Simulation summary

At the DFT (r2SCAN) level, AgNiS2 (space group #194) (+1.5% equibiaxial strain in (0001)) shows a calculated band-gap energy of 0.0 eV.

According to rev-vdW-DF2, SrPb2Sb2 (space group #166) has an atomic volume of 35 A^3/atom.

According to hybrid DFT (HSE06), Mg5HgS4Se2 (space group #156) has a calculated lowest direct bandgap of 2.263 eV and a median optical transition energy E_med of 7.523 eV.

According to BEEF-vdW, Sc6Sn2O (space group #164) has a formation energy from the elements of -1.0 eV per atom.

According to DFT (r2SCAN), ilmenite cadmium metastannate (space group #148) (under uniaxial strain of -1.2% in the [1-100] direction) has a strain energy Es of 1.051 meV atom⁻¹ and a uniaxial stress σ (positive in tension) of -2.143 GPa.

According to PET-MAD-S 1.6 (machine-learned potential), K2TlInSb2 (space group #8) has a formation energy from the elements of -0.5 eV per atom.

At the DFT (PBEsol) level, YHfFe2CGe2 (space group #8) (external pressure of 7.5 GPa) shows an atomic volume of 14 A^3/atom.

According to DFT (r2SCAN), AgSc2AsSe2 (space group #119) (at the lattice parameters of AgIn2AsSe2) has an arithmetic mean of the Voigt and Reuss shear moduli of 9.00 GPa, a Hill-averaged Young's modulus of 25.49 GPa, an elastic tensor component C11 of 70.44 GPa, an elastic tensor component C12 of 37.88 GPa and an elastic tensor component C13 of 45.09 GPa.

According to TM, CdZr3S (space group #63) has a DOS near EF (about ±0.2 eV) of 0.902 states/eV per atom.

At the GW (G0W0 from PBEsol) level, C2Cl4N3P (space group Cmcm) (at 0.5 GPa) shows a calculated band-gap energy of 6.0 eV.

According to DFT (r2SCAN), Al8N2AsP3Sb2 (space group C2) has a hole effective mass (harmonic mean over directions) of 0.932 mₑ and a median optical transition energy E_med of 4.684 eV.

At the DFT (r2SCAN) level, Ta5W4Mo (space group P4/mmm) (+3% uniaxial strain along [110], other dimensions held) shows a mean nearest-neighbor separation of 2.790 Å, a shortest W–X distance (X in the first shell) of 2.790 Å and a d_max from W to its first coordination shell of 2.852 Å.

At the hybrid DFT (HSE06) level, Sn2Si4GeC (space group #6) (shear strain of +2.25% between the [001] and [010] directions) shows a DOS near EF (about ±0.2 eV) of 0.035 states/eV per atom.

According to LAK, Hf2PdNi3Al2 (space group #156) (remark: doubtful: it includes the strain energy of another functional's geometry) has a formation energy from the elements of -0.6 eV per atom.

According to r2SCAN+SOC, YZnPb (space group P63/mmc) has a formation energy from the elements of -0.6 eV per atom.

At the DFT (PBEsol) level, La2NSeF (space group C2/m) shows an atomic volume of 21 A^3/atom.

At the PET-OMat-S+D3(BJ) (machine-learned potential) level, C5H10N2Te2 (space group #15) (external pressure of 4 GPa) shows an atomic volume of 9 A^3/atom.

At the PET-OMat-S (machine-learned potential) level, ordered In0.25Ga0.75N (space group #25) shows an arithmetic mean of the Voigt and Reuss shear moduli of 88.86 GPa, a Hill-averaged Young's modulus of 222.7 GPa, a Poisson's ratio (Voigt–Reuss–Hill average) of 0.253, a HV (empirical estimate) of 13.42 GPa, an isotropic aggregate VP of 6.591 km s⁻¹ and a polycrystalline transverse sound velocity of 3.790 km s⁻¹.

According to r2SCAN+rVV10, Ca3Ag2Sn2As4 (space group #164) (-0.5% equibiaxial strain in (0001)) has an atomic volume of 25 A^3/atom.

According to HSE12s, IrCo2NiGa4 (space group #166) has a DOS near EF (about ±0.2 eV) of 0.276 states/eV per atom, a degree of spin polarisation around EF of 7.23 % and a maximum site-projected spin moment of 1.838 Bohr magnetons.

At the LDA+SOC level, Au5Ag4Bi (space group #156) shows a DOS near EF (about ±0.2 eV) of 0.345 states/eV per atom.

According to SevenNet-0 (machine-learned potential), Sr2ScTaO6 (space group P4/mmm) has an arithmetic mean of the Voigt and Reuss shear moduli of 82.38 GPa, a Hill-averaged Young's modulus of 208.8 GPa, an elastic tensor component C11 of 312.4 GPa, an elastic tensor component C12 of 78.14 GPa, an elastic tensor component C13 of 74.68 GPa and an elastic tensor component C33 of 269.0 GPa.

At the hybrid DFT (HSE06) level, NbSn2Se2Te4 (space group #156) shows a DOS near EF (about ±0.2 eV) of 0.637 states/eV per atom.

According to HSEsol, CrMoC2 (space group P-6m2) has a Debye characteristic temperature from elastic data of 934.9 K.